DFT results

Ti3AuO in Cmcm | r²SCAN | unscreened free-carrier plasma energy ħω_p 2.54 eV | minimum unscreened plasma energy over polarizations 1.68 eV | lowest plasmon energy 14.19 eV | plasmonic figure of merit −ε′/ε″ at 633 nm 0.07 | solar absorptance at zero transmittance 42 % | visible light transmission (VLT) through a 10 nm film 21 %
La2YNi2 in P4/mbm | r²SCAN | unscreened free-carrier plasma energy ħω_p 2.81 eV | minimum unscreened plasma energy over polarizations 2.56 eV | lowest plasmon energy 11.09 eV | plasmonic figure of merit −ε′/ε″ at 633 nm 0.34 | solar absorptance at zero transmittance 36 % | visible light transmission (VLT) through a 10 nm film 21 %
W3MoAl in C2/m | r²SCAN | unscreened free-carrier plasma energy ħω_p 3.57 eV | lowest plasmon energy 23.77 eV | solar absorptance at zero transmittance 43 % | visible light transmission (VLT) through a 10 nm film 13 % | hyperbolic spectral bandwidth Δ(ħω) 0.00 eV | avg. Im ε_inter for λ from 800 to 2500 nm 32
CaMgGe2 in Pnma | r²SCAN | unscreened free-carrier plasma energy ħω_p 3.11 eV | minimum unscreened plasma energy over polarizations 1.94 eV | lowest plasmon energy 13.91 eV | solar absorptance at zero transmittance 53 % | visible light transmission (VLT) through a 10 nm film 27 % | hyperbolic spectral bandwidth Δ(ħω) 0.00 eV
Ag6ZnGa2 in C2/m | r²SCAN | unscreened free-carrier plasma energy ħω_p 6.90 eV | minimum unscreened plasma energy over polarizations 6.24 eV | plasmonic figure of merit −ε′/ε″ at 633 nm 1.4 | solar absorptance at zero transmittance 20 % | visible light transmission (VLT) through a 10 nm film 28 % | hyperbolic spectral bandwidth Δ(ħω) 0.00 eV
Rh4Si3P in Pm | r²SCAN | unscreened free-carrier plasma energy ħω_p 3.45 eV | minimum unscreened plasma energy over polarizations 1.74 eV | lowest plasmon energy 21.04 eV | solar absorptance at zero transmittance 55 % | visible light transmission (VLT) through a 10 nm film 23 % | hyperbolic spectral bandwidth Δ(ħω) 0.51 eV
ScCoB2 in Pnma | r²SCAN | unscreened free-carrier plasma energy ħω_p 1.86 eV | minimum unscreened plasma energy over polarizations 1.53 eV | lowest plasmon energy 10.72 eV | solar absorptance at zero transmittance 48 % | visible light transmission (VLT) through a 10 nm film 25 % | hyperbolic spectral bandwidth Δ(ħω) 0.00 eV
La2Y2Si2O in I4/mmm | r²SCAN | unscreened free-carrier plasma energy ħω_p 2.44 eV | minimum unscreened plasma energy over polarizations 1.86 eV | lowest plasmon energy 9.45 eV | solar absorptance at zero transmittance 55 % | visible light transmission (VLT) through a 10 nm film 35 % | hyperbolic spectral bandwidth Δ(ħω) 0.00 eV